Within PBEsol, the band of the Si-N stretch of NH2 bonded to Si (mixed with the motion of the slab's own bonds; 3 modes per cell) at the reacting site before the step N-H* + Hf(NEtMe)4 → N-Hf(NEtMe)3* + HNEtMe on α-cristobalite SiO2(101) with 4.9 NH2 per nm² (1.6 nm² cell) (remark: one of several forms of this termination) is found to have an average length of the stretching bonds of 1.718 Å.
Si2* on Rh(211) was studied in rev-vdW-DF2 (remark: this method missed its lab check; an adsorbate's atoms are at most weakly bonded to each other), where its formation energy referenced to gas-phase SiH4 and H2 equals -4.66 eV.
HfCl4 adsorbed on a full inhibitor layer of 2,2,6,6-tetramethyl-3,5-heptanedione (enol) (bound by Hthd + NH2* → C11H19O2* + NH3; 1.7 per nm²) on a-Si3N4 with 4.3 NH2/nm² and 4.3 NH/nm² (slab cell with a surface area of 1.16 nm²) was studied in transition-state theory on HSE06-D3(BJ)//r2SCAN+rVV10 (remark: not checked against measurements; one patch of a glass that a learned potential made; the slab has a lower form; with estimated vibrations), where its decadic logarithm of the molecular desorption rate constant in s⁻¹ at 150 °C equals 11.9 and its decadic logarithm of the molecular desorption rate constant in s⁻¹ at 250 °C equals 12.8.
the gas-phase dissociative electron attachment e⁻ + TiCp(NH2)2 → Ti(NH2)2 + Cp⁻ was studied in PBE0-D3(BJ)//ωB97X-D3(BJ) (remark: not checked against measurements), where its 0 K thermochemical limit for the reaction equals 2.41 eV.
Within r2SCAN + a Boltzmann size-effect model, CaCu5-type SrCu5 (space group P6/mmm) ((0001) top surface, current along [11-20], single crystal with fully diffuse surfaces) (remark: not checked against measurements; its bulk resistivity comes from a calculation that missed its lab check) is found to have a ρ(295 K) of a square wire, w = h = 5 nm of 35.8 micro-ohm cm, a ρ(295 K) of a square wire, w = h = 10 nm of 25.0 micro-ohm cm and a ρ(295 K) of a square wire, w = h = 20 nm of 19.3 micro-ohm cm.
Within LDA, tetragonal (P42/nmc) HfO2 (clamped to the polar phase's (011) plane at +3% biaxial strain, in its own lowest orientation) (remark: the same calculation in r2SCAN+rVV10 missed its lab check; the tetragonal cell is distorted, and is tetragonal only on average) is found to have a ΔE relative to the polar Pca2_1 film of 53.6 meV per formula unit.
Within HSE06 on r2SCAN geometries, a Ga atom (bonded to 4 O; 3.79 Å from the defect) at interstitial H (charge -1; as a hydroxyl; nearest metals Ga at 2.0 Å, Ga at 2.5 Å, Ga at 2.5 Å, Ga at 3.1 Å and Ga at 3.7 Å) in amorphous Ga2O3 (remark: such values missed their lab check; a learned potential made the glass; metals trap two of the electrons, and in HSE06 such forms are almost never as stable as charge +1) is found to have a ⁷¹Ga quadrupolar coupling constant C_Q of -17.7 MHz.
Within r2SCAN+rVV10, the removal of one surface atom as SiCl(g) on initially bare Si(100), with buckled dimers (p(2×2)), after adsorbing 3.4 HCl per nm² (1.18 nm² cell) (remark: not checked against measurements; an upper bound) is found to have a removal energy of the most easily removed site found, with surface species providing any ligands of 6.30 eV.
gaseous SiH2BrI (name: bromoiodosilane) was studied in ωB97M-V//ωB97X-D3(BJ), where its E(cation//cation) − E(cation//neutral) equals -0.40 eV.
Within HSE06 on r2SCAN+rVV10 geometries, a free-standing Hf0.5Zr0.5O2 slab (parent phase: monoclinic P21/c, orientation: (110), cation layers: 8) (ordering: alternating Hf/Zr planes, surface substitution: O → NH, 3 per face per cell, cell area: 38 Å²) (remark: not checked against measurements; sensitive to the arrangement of H; the k-mesh can miss a band edge) is found to have an ionisation energy I (mean of top and bottom faces) of 5.62 eV, an electron affinity averaged over both surfaces of 1.16 eV and a calculated band-gap energy (counting any surface states) of 4.46 eV.
aqueous [TiF(OH)(H2O)4]²⁺ (octahedral, singlet) was studied in B3LYP-D4/C-PCM with no outer waters, where its O–H distance for the bond involving the most positive hydrogen atom equals 0.974 Å, its zero-point energy equals 298.7 kJ mol⁻¹ and its co-ordination number of the titanium centre equals 6.
Within HSE06 (partly with r2SCAN force constants) + T-matrix and Boltzmann transport, N on O's site in bixbyite In2O3 (space group Ia-3) (charge +3, 2 unpaired electrons, N relaxed off the site, no free-carrier scattering) (remark: the same calculation in r2SCAN missed its lab check on dopants that give free carriers; the defect's scattering is probably a little low; leaves out scattering by the defect's spin or reorientation; rough, as it's largely extrapolated to long waves; rough, as an atom is too loosely held to be harmonic) is found to have a κph (T = 300 K, n_def = 1 × 10²¹ cm⁻³) of 4.03 W/(m·K).
an O vacancy with added H near the interface of orthorhombic Hf0.5Zr0.5O2(100) on amorphous SiO2 (in o-Hf0.5Zr0.5O2, 0.7 Å away from interface 1) was studied in r2SCAN (remark: one site in one model; a metastable level in HSE06; the passivant doesn't stay bonded at the defect; its depth differs with its charge; the same calculation in HSE06 missed its lab check), where its E(+2/+1) − Ev, orthorhombic Hf0.5Zr0.5O2 equals 1.11 eV.
interstitial H in amorphous In-Ga-Zn-O with an In:Ga:Zn atomic ratio of 2:1:2 (sample average, EF set to the CBM, μ = ½E(H2)) was studied in HSE06 (relaxed in HSE06) (remark: a learned potential made the glass; the activation energy is too high, to judge by measurements), where its E_f + Em (lowest formation energy, long-range migration barrier), q = +1 equals 0.09 eV.
Within ωB97X-D3(BJ), gaseous BBr2 is found to have a molecular dipole moment of 0.39 D.
Within r2SCAN, body-centered cubic rubidium (DFT-r2SCAN optimised crystal structure) is found to have a ρ₀ × λ, isotropic constant electron mean free path of 26.4 ×10⁻¹⁶ Ω m².
Al0.67Sc0.33N (wurtzite), Y content 8.33% of cation sites (unstressed, disorder represented by a single Al28Sc16Y4N48 quasirandom cell) was studied in LDA (remark: the same calculation in r2SCAN+rVV10 missed its lab check), where its ε∞,⊥ equals 5.65 and its electronic dielectric constant along [0001] equals 5.90.
gaseous CoH2Cl (name: chlorodihydridocobalt) was studied in binary-encounter-Bethe (BEB) theory on Hartree-Fock orbitals with an ωB97M-V threshold (remark: not checked against measurements; its ionization threshold is unsure; Hartree-Fock's electronic state may differ from DFT's; a ground state's spin is unsure; a species has a lower, rearranged form), where its ⟨σ_ion v⟩ for Maxwellian electrons at kT_e = 2 eV equals 3.3e-16 m³/s, its ⟨σ_ion v⟩ for Maxwellian electrons at kT_e = 3 eV equals 2.4e-15 m³/s, its ⟨σ_ion v⟩ for Maxwellian electrons at kT_e = 5 eV equals 1.4e-14 m³/s and its ⟨σ_ion v⟩ for Maxwellian electrons at kT_e = 10 eV equals 6.3e-14 m³/s.
Within harmonic transition-state theory on r2SCAN+rVV10//rev-vdW-DF2, the reaction Ti(N(CH3)2)2* → Ti(CH3NCH2)(N(CH3)2)* + H* on Si-terminated TiSi(210) (axes b < c < a) (remark: the same calculation in rev-vdW-DF2 missed its lab check on barriers; the barrier may be too low, as DFT didn't follow the whole path) is found to have a log10(k1/s⁻¹), forward step, T = 200 °C of 6.3, a log10(k1/s⁻¹), forward step, T = 300 °C of 7.4, a log10(k1/s⁻¹), forward step, T = 400 °C of 8.3 and a log10 of the site-normalized backward rate constant in s⁻¹ at unit coverages, 300 °C of 7.3.
A free-standing [100] nanowire (d = 1.19 nm) of nickel monosilicide (NiSi) (space group Pnma) (wire stoichiometry Ni24Si24, 48 atoms in the 1D unit cell) was studied in r2SCAN, where its average bond length change upon relaxation from the ideal cut equals -1.1 % and its maximum internuclear distance across the wire equals 10.9 Å.
Within PBEsol + Boltzmann transport, WRh3 (space group P63/mmc) (remark: the same calculation in r2SCAN missed its lab check) is found to have an electron-phonon resistivity at 373 K along [100] of 25.9 micro-ohm cm, a phonon-limited electrical resistivity along c at 373 K of 21.5 micro-ohm cm and a ρph,avg at 373 K (average over directions) of 24.2 micro-ohm cm.
the gas-phase dissociative electron attachment e⁻ + iPr-fmd → (CH3)2CHNCNCH(CH3)2 + H⁻ (parent molecule: the neutral radical of the N,N'-diisopropylformamidinato ligand) was studied in r2SCAN-D4//ωB97X-D3(BJ) (remark: not checked against measurements), where its 0 K thermochemical limit for the reaction equals 0.81 eV.
A Zn atom (bonded to 4 O at 1.93 to 2.04 Å) in amorphous multicomponent oxide with In, Ga and Zn cations in a mole ratio of 1:1:2 (defect-free quenched configuration #6) was studied in HSE06 on r2SCAN geometries (remark: such values missed their lab check; a learned potential made the glass), where its ⁶⁷Zn C_Q equals 14.5 MHz.
The reaction Si-CH3 + HF → Si-F + CH4 of one molecule with one Si-CH3 bond in methyl-terminated OSG (SiCOH) with Me/Si ≈ 0.33 (Si30C10O55H30 cell) (a single typical 1.83 Å bond between the attacked Si (bound to 3 O, 1 C) and the leaving C (bound to 3 H, 1 Si, angles to the bond 110°, 110°, 112°)) was studied in r2SCAN on r2SCAN+rVV10 geometries (remark: barely checked against measurements; the glass is a bond-switching model; probably about 0.2 eV too low, to judge by coupled cluster on molecules), where its TS energy (relative to the isolated molecule and bare glass) equals 1.50 eV and its activation energy Ea from the lowest-energy pre-reaction state at the bond equals 1.86 eV.
Within LAK on r2SCAN geometries, an O atom (bonded to 2 In and 1 Ga; 3.04 Å from the defect) at interstitial H (charge +1; as a hydroxyl; nearest metals In at 2.6 Å, In at 2.7 Å, In at 2.8 Å, Ga at 2.8 Å and Zn at 2.9 Å) in a-InGaZnO4 (cooling rate 270 K/ps) (remark: such values missed their lab check; a learned potential made the glass; includes a lasting rearrangement of the glass) is found to have a ¹⁷O NMR quadrupolar coupling parameter C_Q of 4.66 MHz.
Within ωB97M-V//r2SCAN+rVV10, Si(nPr)Cl3 adsorbed on bare monoclinic WO3(001) (coverage 0.92 per nm², reacted: split into SiC3H7Cl2 (on O and W) and Cl (on W), 1 Si-Cl bond opened) (remark: not checked against measurements; other products may be lower) is found to have an adsorption energy of the reacted state relative to the gas-phase molecule (negative if exothermic) of -1.24 eV.
Within optB88-vdW on rev-vdW-DF2 geometries, an ordered monolayer of the thiol C11H24OS (R-SH → RS* + ½ H2, R = 11-hydroxyundecyl) on bare (0001)-oriented ruthenium surface (molecules packed at 5.29 per nm², 1 to a cell) (remark: not checked against measurements) is found to have a reaction energy per molecule relative to the uncoated surface and gas-phase molecules (negative = favorable) of -3.29 eV.
the gas-phase dissociative electron attachment e⁻ + SnCl3(SMe) → SnCl3 + SMe⁻ was studied in ωB97M-V//ωB97X-D3(BJ) (remark: not checked against measurements), where its 0 K thermochemical limit for the reaction equals 0.94 eV.
Within rev-vdW-DF2 on r2SCAN+rVV10 geometries, the reaction Si-O + HF → Si-F + H-O of one molecule with one Si-O bond in OH-containing amorphous SiO2 (OH/Si molar ratio 1/6, cell composition Si36O75H6) (a single 1.62 Å bond, picked for its low product energy, between the attacked Si (bound to 4 O) and the leaving O (bound to 2 Si, bond angle 138°)) (remark: barely checked against measurements; the glass is a bond-switching model; probably about 0.2 eV too low, to judge by coupled cluster on molecules) is found to have a TS energy (relative to the isolated molecule and bare glass) of 0.75 eV and an activation energy Ea from the lowest-energy pre-reaction state at the bond of 1.29 eV.
Within ωB97M-V/C-PCM//B3LYP-D4, the aqueous Si(OH)F2-OSi(OH)3 + F⁻ reaction (Si–O cleavage, SiO2 cluster model) (3 additional explicit water molecules, 1 M etchant, associative mechanism) (remark: this method missed its lab check) is found to have a Gibbs free energy of the reactant complex relative to the separated reactants at 25 °C of -19.9 kJ mol⁻¹, a ΔG of TS1 for Si-F bond formation at 25 °C with respect to the separate reactants of 0.8 kJ mol⁻¹, a free energy of intermediate 1 (adduct) at 25 °C with respect to the separated reactants of -33.6 kJ mol⁻¹, a ΔG of TS2 vs. separated reactants (Si–O formation, 25 °C) of 2.5 kJ mol⁻¹, a second-intermediate free energy referenced to the free reactants (adduct, 25 °C) of -3.0 kJ mol⁻¹ and a Gibbs free energy of the third transition state (Si–O cleavage with 3 H transfers) relative to the separated reactants at 25 °C of 43.8 kJ mol⁻¹.
the gas-phase dissociation MeOCH2CH2OMe → CH3OCH2CH2 + OCH3 (parent molecule: 1,2-dimethoxyethane) was studied in B2GP-PLYP-D3(BJ)//ωB97X-D3(BJ) (remark: not checked against measurements), where its bond cleavage energy at 0 K equals 3.50 eV.
Within RPBE//rev-vdW-DF2, SiH3 adsorbed on Br-precovered Mo(110) with 6.2 Br atoms per nm² (lateral cell area: 1.12 nm²) (remark: the same calculation in rev-vdW-DF2 missed its lab check on clean surfaces; an adsorbed state may be short-lived) is found to have a formation energy referenced to gas-phase SiH4 and H2 of -0.69 eV and a weakening of adsorption relative to the clean surface (positive if weaker) of 0.92 eV.